First-principles data

* nickel monosilicide (NiSi) [Pmmn, #59], (110) face, 4.4-Å-thick slab: LDA surface energy 1.36 J/m2
* Y4InN5 [Immm, #71]: GGA-PBEsol formation energy -1.45 eV/atom
* GaVC2 (11-20) [P63mc, #186], 8.2-Å-thick slab: PET-MAD-S 1.6 (machine-learned potential) surface energy 1.95 J/m2
* NbW2ReS8 [Pmm2, #25], neutral O interstitial defect (O_i), 24-atom cell, chemical potentials of the pure elements: rev-vdW-DF2 formation energy 0.82 eV
* InSb3Te6 [Cm, #8], atomically thin sheet, 1 monolayer: PBE+D3(BJ) (remark: doubtful) electron affinity 4.76 eV
* CsKZnS2O6 [R3m, #160]: HSE06@PBE calculated band gap 5.61 eV
* MgTaNbO6 [P42nm, #102], neutral Ta vacancy defect (Vac_Ta), 36-atom supercell: GGA-PBE (remark: doubtful: the moment doesn't fit the electron count, so bands are partly filled on this k-mesh) net spin moment of the cell 4.778 μB, largest spin moment on one atom 0.965 μB
* ordered Cd0.5Zn0.5O [P3m1, #156]: HSE06+D3(BJ) calculated band gap 1.47 eV
* calcium nitride chloride (Ca2NCl) [P-3m1, #164], (11-20) face, 7.2-Å-thick slab: GGA-PBE calculated band gap 0.86 eV
* ordered Ga0.4Al0.6As (11-20) [R3m, #160], 6.1-Å-thick slab: GGA-PBE mean distance to the nearest neighbour 2.471 Å, distance between the film's outermost nuclei 4.559 Å, shortest distance between two atoms 2.448 Å
* Na2Au3, (100) thin film, around 7 Å in thickness: GGA-PBEsol (remark: doubtful) density of states within about 0.2 eV of the Fermi level 0.380 states/eV per atom
* ordered Al0.25In0.25Ga0.5P0.75As0.25 [Pm, #6], neutral As vacancy defect (Vac_As), 32-atom supercell: r²SCAN (remark: doubtful) net spin moment of the cell 0.380 μB, largest spin moment on one atom 0.043 μB